Calculated properties

## O at the coincidence interface of Ir(111) with two sheets of graphene, one solute atom per 0.83 nm², matched at 13:16 surface cells, rotated by 13.9°, graphene strained by -0.5% and -0.5%
RPBE+D4 results
remark: the same calculation in r2SCAN missed its lab check; an idealized interface, with no sites tried inside the graphene
Rice–Wang ΔW_sep per solute atom (solute on the graphene fracture surface, < 0 if embrittling): 2.69 eV

## Co substituting for Al at the coincidence interface of RuAl(110) with Ti-terminated TiN(111), one solute atom per 1.64 nm², matched at 13:21 surface cells, rotated by 11.3°, TiN strained by 1.7% and -1.2%
r²SCAN results
remark: this method missed its lab check; an idealized interface, with no sites tried inside the TiN; the conductor would break within itself first
Rice-Wang change in work of separation per solute atom, solute on the RuAl fracture surface (negative if embrittling): 0.23 eV
W_sep(segregated) − W_sep(clean) per unit area, solute on the RuAl fracture surface: 0.02 J/m^2

## Cl substituting for Ru at the Σ3 (112)[1-10] symmetric tilt grain boundary in RuAl with the CsCl structure, solute coverage of one atom per 0.87 nm²
GGA-PBEsol results
remark: not checked against measurements
change in ideal work of separation per segregant atom, Rice-Wang thermodynamic model, segregant at its most favourable site on either fracture surface (negative if embrittling): -4.61 eV

## S substitution for Si at the (110) TB in MnP-type NiSi, solute coverage of one atom per 0.68 nm²
GGA-PBEsol results
remark: not checked against measurements; the fracture surfaces are metastable
Rice-Wang change in work of separation per solute atom, solute left in its as-cleaved position (negative if embrittling): -1.12 eV

## Ni at the Σ5 (310)[001] symmetric tilt grain boundary in fcc Cu, one solute atom per 0.81 nm²
RPBE results
remark: only its sign in r2SCAN was checked against measurements
change in ideal work of separation per segregant atom, Rice-Wang thermodynamic model, segregant at its most favourable site on either fracture surface (negative if embrittling): -0.01 eV

## Cl substituting for Co at the Σ9 (221)[1-10] symmetric tilt grain boundary in fluorite CoSi2, one solute atom per 1.27 nm²
GGA-PBEsol results
remark: not checked against measurements
Rice-Wang change in work of separation per solute atom, solute left in its as-cleaved position (negative if embrittling): -3.82 eV

## Mg substituting for Sc at the Σ5 (210)[001] symmetric tilt grain boundary in L12 Al3Sc, one solute atom per 1.12 nm²
r²SCAN results
remark: not checked against measurements
change in ideal work of separation per segregant atom, Rice-Wang thermodynamic model, segregant at its most favourable site on either fracture surface (negative if embrittling): -0.58 eV
ΔW_sep (solute at its lowest-energy fracture-surface site): -0.08 J/m^2
ΔE_seg,surf vs substitutional site in bulk Al3Sc, most stable site on either fracture surface, negative if bound: -1.03 eV

## Al occupying Mo sites at the coincidence-lattice interface of tetragonal MoSi2(110) against Ti-terminated TiN(111), solute coverage 1 atom per 0.71 nm², 4:9 coincidence cell, 0.1° rotation, TiN strained 0.9% and 0.6%
r²SCAN results
remark: this method missed its lab check; an idealized interface, with no sites tried inside the TiN; the conductor would break within itself first
Rice-Wang change in work of separation per solute atom, solute on the TiN fracture surface (negative if embrittling): 0.00 eV
W_sep(segregated) − W_sep(clean) per unit area, solute on the TiN fracture surface: 0.00 J/m^2

## interstitial H at the coincidence interface of tetragonal MoSi2(110) with bcc Ta(110), 1.06 nm² of interface per solute atom, supercell with 3:7 surface cells, rotation angle 24.7°, in-plane strains in Ta of 1.4% and -3.1%
RPBE results
remark: the same calculation in r2SCAN missed its lab check; an idealized interface, with no sites tried inside the Ta; the conductor would break within itself first
effect of solute on work of separation, per solute atom, Rice-Wang (positive = cohesion-enhancing, negative = embrittling), Ta-side fracture surface carrying the solute: -0.64 eV

## Mn segregant at the O-terminated Cu(111)/SiO2(0001) coincidence interface (SiO2 as α-quartz), solute coverage 1 atom per 0.66 nm², 4:1 coincidence cell, 0° rotation, SiO2 strained 2.8% and 2.8%
r²SCAN results
remark: this method missed its lab check; an idealized interface, with no sites tried inside the SiO2; the fracture surfaces are metastable; the conductor would break within itself first; the bare oxygen-rich face may have a lower form
effect of solute on work of separation, per solute atom, Rice-Wang (positive = cohesion-enhancing, negative = embrittling), Cu-side fracture surface carrying the solute: 0.96 eV
change in work of separation per unit area (solute on the Cu fracture surface): 0.23 J/m^2

## oxygen interstitial solute in the (112)[1-10] symmetric tilt grain boundary of MoSi2 with the C11b structure, solute coverage of one atom per 0.82 nm²
r²SCAN results
remark: not checked against measurements
change in ideal work of separation per segregant atom, Rice-Wang thermodynamic model, segregant at its most favourable site on either fracture surface (negative if embrittling): -2.76 eV
ΔW_sep (solute at its lowest-energy fracture-surface site): -0.54 J/m^2
E(solute at its most stable site on either fracture surface) − E(solute on an interstitial site in bulk MoSi2): -4.65 eV

## Co at a Σ = 7 (0001) twist boundary in hcp Ru, solute coverage of one atom per 1.33 nm²
GGA-PBEsol results
remark: only its sign in r2SCAN was checked against measurements
change in ideal work of separation per segregant atom, Rice-Wang thermodynamic model, segregant at its most favourable site on either fracture surface (negative if embrittling): 0.05 eV

## Ru at the coincidence interface of Cu(111) with bcc Ta(110), one solute atom per 0.78 nm², matched at 14:10 surface cells, rotated by 10.2°, Ta strained by 3.1% and -2.7%
r²SCAN results
remark: this method missed its lab check; an idealized interface, with no sites tried inside the Ta; the conductor would break within itself first
effect of solute on work of separation, per solute atom, Rice-Wang (positive = cohesion-enhancing, negative = embrittling), Ta-side fracture surface carrying the solute: -0.03 eV
change in work of separation per unit area (solute on the Ta fracture surface): -0.01 J/m^2

## oxygen at the coincidence interface joining Cu(111) to a graphene bilayer, a single solute atom per 0.66 nm², 12:13 in-plane cell ratio, misoriented by 16.1°, graphene strained -1.5%/-1.5%
r2SCAN+rVV10 results
remark: the same calculation in r2SCAN missed its lab check; an idealized interface, with no sites tried inside the graphene
effect of solute on work of separation, per solute atom, Rice-Wang (positive = cohesion-enhancing, negative = embrittling), Cu-side fracture surface carrying the solute: -0.18 eV
change in work of separation per unit area (solute on the Cu fracture surface): -0.04 J/m^2

## cobalt at the coincidence-lattice interface of rhodium (111) with the nitrogen-terminated (111) face of TiN, solute coverage 1 atom per 1.00 nm², 16:13 coincidence cell, 13.9° rotation, TiN strained -0.4% and -0.4%
GGA-PBEsol results
remark: the same calculation in r2SCAN missed its lab check; an idealized interface, with no sites tried inside the TiN
Rice-Wang change in work of separation per solute atom, solute on the TiN fracture surface (negative if embrittling): -0.53 eV

## N segregant at the Σ3 (111)[1-10] STGB in bcc W, solute coverage of one atom per 0.70 nm²
r²SCAN results
remark: only its sign was checked against measurements
change in ideal work of separation per segregant atom, Rice-Wang thermodynamic model, segregant at its most favourable site on either fracture surface (negative if embrittling): 0.20 eV
ΔW_sep (solute at its lowest-energy fracture-surface site): 0.05 J/m^2

## Ta segregant at the Σ3 (112)[1-10] STGB in bcc Mo, solute coverage of one atom per 0.73 nm²
RPBE results
remark: only its sign in r2SCAN was checked against measurements
Rice-Wang change in work of separation per solute atom, solute left in its as-cleaved position (negative if embrittling): 0.19 eV

## P replacing Cu at the (112)[1-10] STGB in θ-CuAl2, solute coverage of one atom per 0.83 nm²
GGA-PBEsol results
remark: not checked against measurements; the fracture surfaces are metastable
Rice-Wang change in work of separation per solute atom, solute left in its as-cleaved position (negative if embrittling): -1.00 eV

## interstitial C at the Si-terminated CoSi2(111)/Ta-terminated WC-type TaN(0001) coincidence interface, solute coverage 1 atom per 0.86 nm², 7:12 coincidence cell, 10.9° rotation, TaN strained -2.2% and -2.2%
r²SCAN results
remark: this method missed its lab check; an idealized interface, with no sites tried inside the TaN; the conductor would break within itself first
Rice-Wang change in work of separation per solute atom, solute on the TaN fracture surface (negative if embrittling): -0.87 eV
W_sep(segregated) − W_sep(clean) per unit area, solute on the TaN fracture surface: -0.16 J/m^2

## interstitial H at the Σ3 (111)[1-10] symmetric tilt grain boundary in fluorite NiSi2, solute coverage of one atom per 0.88 nm²
r²SCAN results
remark: not checked against measurements
change in ideal work of separation per segregant atom, Rice-Wang thermodynamic model, segregant at its most favourable site on either fracture surface (negative if embrittling): -0.53 eV
ΔW_sep (solute at its lowest-energy fracture-surface site): -0.10 J/m^2
E(solute at its most stable site on either fracture surface) − E(solute on an interstitial site in bulk NiSi2): -2.12 eV

## W segregated at the Σ5 (210)[001] symmetric tilt grain boundary in fcc Ir, solute coverage of one atom per 0.83 nm²
GGA-PBEsol results
remark: only its sign in r2SCAN was checked against measurements; the fracture surfaces are metastable
change in ideal work of separation per segregant atom, Rice-Wang thermodynamic model, segregant at its most favourable site on either fracture surface (negative if embrittling): -0.12 eV

## Ni at the Mo(110)/TiN(111) coincidence interface with Ti-terminated TiN, solute coverage 1 atom per 0.98 nm², 14:13 coincidence cell, 0.8° rotation, TiN strained 0.2% and -2.7%
r²SCAN results
remark: this method missed its lab check; an idealized interface, with no sites tried inside the TiN
Rice-Wang change in work of separation per solute atom, solute on the TiN fracture surface (negative if embrittling): -0.21 eV
W_sep(segregated) − W_sep(clean) per unit area, solute on the TiN fracture surface: -0.03 J/m^2

## Σ5 (210)[001] symmetric tilt coincidence-site-lattice boundary in CsCl-type NiAl with P occupying the Ni site, solute coverage of one atom per 0.73 nm²
r²SCAN results
remark: not checked against measurements; the host has moments that may be an artifact
Rice-Wang change in work of separation per solute atom, solute left in its as-cleaved position (negative if embrittling): -1.44 eV
areal change in separation energy caused by the solute, with no solute rearrangement to other sites on the fracture surface: -0.31 J/m^2
as-cleaved fracture-surface segregation energy relative to substitutional solute in bulk NiAl (negative = attractive): -2.93 eV

## H segregant at the Σ11 (113)[1-10] STGB in fcc Al, solute coverage of one atom per 0.93 nm²
r²SCAN results
remark: only its sign was checked against measurements
Rice-Wang change in work of separation per solute atom, solute left in its as-cleaved position (negative if embrittling): -0.46 eV
areal change in separation energy caused by the solute, with no solute rearrangement to other sites on the fracture surface: -0.08 J/m^2